HSE06 run on monoclinic AsS2 [P2_1], selenium replacing sulfur, site 2a: 0.4 0.82 0.25 finished: (0/−2) transition level above the valence band = 1.91 eV, (0/−2) transition level below the conduction band = 0.15 eV
DD-RSH-CAM run on cubic Mg3Si6P8 [P4_332], vacant phosphorus site, on the 24e position, fractional coordinates 0.11, 0.14, 0.38 finished: (+2/+1) double donor level above the valence band = 0.12 eV, (+2/+1) double donor level below the conduction band = 2.72 eV, (+1/0) donor level above the valence band = 1.45 eV, (+1/0) donor level below the conduction band = 1.39 eV, (0/−1) acceptor level above the valence band = 1.56 eV, (0/−1) acceptor level below the conduction band = 1.27 eV
HSE06 run on T-yttrium niobate, titanium replacing niobium finished: (+1/−1) transition level above the valence band = 1.20 eV, (+1/−1) transition level below the conduction band = 4.25 eV
r2SCAN with HSE06 band edges run on tetragonal LaAuO [P4/nmm], chlorine replacing oxygen (remark: The perfect crystal gains by a distortion that a defect or a carrier set off in another calculation, so it is probably unstable at 0 K, and these numbers are for the undistorted form) finished: (+1/0) donor level above the valence band = 0.37 eV, (+1/0) donor level below the conduction band = 0.01 eV
HSE06 run on alpha-magnesium sulphate, vanadium replacing magnesium finished: (+2/+1) double donor level above the valence band = 0.39 eV, (+2/+1) double donor level below the conduction band = 7.40 eV, (+1/0) donor level above the valence band = 3.03 eV, (+1/0) donor level below the conduction band = 4.76 eV
HSE06 run on polar orthorhombic hafnia [Pca2_1], scandium-tantalum pair (Sc(Hf)–Ta(Hf)) (remark: some electrons of Sc_Hf–Ta_Hf(-5) may be the host's own; Sc_Hf–Ta_Hf(-5) may not be converged; some electrons of Sc_Hf–Ta_Hf(-6) may be the host's own; Sc_Hf–Ta_Hf(-6) may not be converged) finished: (−5/−6) transition level above the valence band = 5.90 eV, (−5/−6) transition level below the conduction band = 0.19 eV
r2SCAN with HSE06 band edges run on orthorhombic SrSnS3 [Pnma], vacant strontium site (remark: further charges may be stable) finished: (+4/+2) transition level above the valence band = 0.26 eV, (+4/+2) transition level below the conduction band = 1.34 eV, (+2/0) transition level above the valence band = 0.51 eV, (+2/0) transition level below the conduction band = 1.10 eV, (0/−2) transition level above the valence band = 0.91 eV, (0/−2) transition level below the conduction band = 0.70 eV
r2SCAN with HSE06 band edges run on CuAlGeS4 [I-4], N on S's site finished: (0/−1) acceptor level above the valence band = 1.17 eV, (0/−1) acceptor level below the conduction band = 1.80 eV
r2SCAN with HSE06 band edges run on Ag7TaS6 [Pc], W on Ta's site (remark: further charges may be stable) finished: (+1/0) donor level above the valence band = 1.24 eV, (+1/0) donor level below the conduction band = 0.45 eV
HSE06 run on triclinic In3AsSe6 [P-1], nitrogen replacing selenium, site multiplicity 2, Wyckoff letter i, coordinates 0.29, 0.34, 0.86 (remark: further charges may be stable) finished: (+1/0) donor level above the valence band = 0.09 eV, (+1/0) donor level below the conduction band = 1.32 eV, (0/−1) acceptor level above the valence band = 0.16 eV, (0/−1) acceptor level below the conduction band = 1.26 eV
r2SCAN+rVV10 with HSE06 band edges run on monoclinic ZnSnSbAs [Cc], tin-on-zinc antisite (remark: further charges may be stable) finished: (+2/+1) double donor level above the valence band = 0.50 eV, (+2/+1) double donor level below the conduction band = 0.01 eV, (+1/0) donor level above the valence band = 0.51 eV, (+1/0) donor level below the conduction band = 0.00 eV
r2SCAN+rVV10 with HSE06 band edges run on triclinic Rb3Pr3P4S16 [P-1], fluorine replacing sulfur, site multiplicity 2, Wyckoff letter i, coordinates 0.27, 0.08, 0.7 (remark: 4f levels left out) finished: (+1/−1) transition level above the valence band = 1.65 eV, (+1/−1) transition level below the conduction band = 1.62 eV
r2SCAN with HSE06 band edges run on antiperovskite Ca3SnO [Pm-3m], chlorine replacing oxygen finished: (+1/0) donor level above the valence band = 0.37 eV, (+1/0) donor level below the conduction band = 0.00 eV
r2SCAN with HSE06 band edges run on CdZn7Se8 [F-43m], Al on Zn's site, site 24g at 0.0 0.25 0.25 (remark: further charges may be stable) finished: (+1/0) donor level above the valence band = 2.19 eV, (+1/0) donor level below the conduction band = 0.02 eV
HSE06 run on Ag2ZnSnTe4 [I-4], Al on Zn's site finished: (+1/0) donor level above the valence band = 0.87 eV, (+1/0) donor level below the conduction band = 0.01 eV
r2SCAN with HSE06 band edges run on tetragonal BaPt2S3 [P4_12_12], yttrium replacing barium finished: (+1/0) donor level above the valence band = 2.02 eV, (+1/0) donor level below the conduction band = 0.05 eV